Computed values

| Formula | Space group | Case | Method | Remark | Result |
|---|---|---|---|---|---|
| LaScGe2O7 | C2 | - | r²SCAN | - | B0 123 GPa |
| orthorhombic Sc₂TiO₅ | No. 36 | gap: HSE06, wavelength: 589, thickness: 500 | r2SCAN with independent particles and HSE06's gap, where absorption reaches 1 per μm | by direct transitions alone, 0.06 eV above the indirect gap | E(α = 1 μm⁻¹) 5.10 eV |
| orthorhombic Mg₂CdO₃ | No. 71 | - | r2SCAN+rVV10 | - | smallest principal effective mass of holes 0.62 m₀; effective hole mass mh* along the direction of largest mass 8.98 m₀; splitting between the spin-up and spin-down valence band maxima 0.00 eV; VB1–VB2 splitting at the VBM 0.73 eV |
| brannerite-type ThTi₂O₆ | - | - | Boltzmann equation in r2SCAN | - | relative coherence contribution to the lattice thermal conductivity at 300 K (BTE, r2SCAN) 15.20 %; lattice thermal conductivity anisotropy ratio κ_max/κ_min at 300 K (BTE, r2SCAN) 1.96; r2SCAN BTE phonon thermal conductivity κph in the direction of poorest heat conduction at 300 K 2.44 W/mK; mean phonon Γ/ω at 300 K (r2SCAN BTE) 6.50 %; average κL at 300 K (BTE, r2SCAN) 3.64 W/mK; isotropically averaged lattice contribution to the thermal conductivity for a crystallite size of 20 nm at 300 K (DFT, r2SCAN) 2.13 W/mK |
| trigonal KYCu₂P₂ | No. 164 | - | GGA-PBEsol | - | electrical resistivity at 300 K 46 μΩ·cm |
| La4Ir2I3 | P-3m1 | - | r2SCAN+rVV10 | - | shear elastic modulus 16 GPa; Young's modulus 42 GPa |
| orthorhombic Mg₃HgO₄ | No. 31 | - | r2SCAN+rVV10 | - | crystal density 5.40 g/cm³; energy relative to competing phases 145 meV/atom; E_coh 4.44 eV/atom |
| rhombohedral Li₄CrCl₆F | No. 160 | temperature: 300 | r2SCAN+U | without scattering by spins | maximum directional κL at 300 K from the r2SCAN+U phonon Boltzmann transport equation 2.84 W/mK; r2SCAN+U BTE mean phonon thermal conductivity at 300 K neglecting phonon-isotope scattering 2.09 W/mK; r2SCAN+U phonon thermal conductivity in the a direction at 300 K from Boltzmann transport theory 1.70 W/mK; b-axis κL at 300 K from the phonon BTE with r2SCAN+U 1.70 W/mK; κL along c at 300 K (r2SCAN+U, phonon BTE) 2.84 W/mK |
| monoclinic KTlGeSe₃ | No. 12 | - | r2SCAN+rVV10 | - | magnetization M 0.0 μ_B/atom |
| orthorhombic YCoSn (201) | No. 62 | - | r²SCAN | - | vacuum work function 3.8 eV |
| monoclinic Zn₃PBr₃ | No. 6 | - | HSEsol | - | formation enthalpy -0.8 eV/atom |
| cubic In₃GaP₄ | No. 215 | - | r2SCAN+rVV10 | - | average volume per atom 24 Å^3/atom |